DFT results

Compound	System	Method	Remark	Oxygen 1s ionisation energy referred to the adsorbate-free surface's vacuum level after calibration against a single measured line [eV]	ΔEB(O 1s) relative to the substrate line [eV]	Core-hole screening contribution to the O 1s BE shift relative to the substrate signal [eV]
α-cristobalite SiO2(101) slab with single (Q3) silanols at a coverage of 4.9 nm⁻²	O atom (in H3O3Si; bonded to H and O; accepting an H bond from O, donating an H bond to O) of the adsorbed product of the step O-SiH3* + O3 → O-SiH2(OOOH)* (earlier: SiH3(NiPr2) binds at O-H and loses NiPr2 as HNiPr2), coverage 0.61 per nm²	r2SCAN ΔSCF on r2SCAN+rVV10 geometries	its lab check passed, but had no case like this; the product may have lower forms; less sure, as electrons probably drifted into a level that the hole pulls down	539.66	1.69	-0.01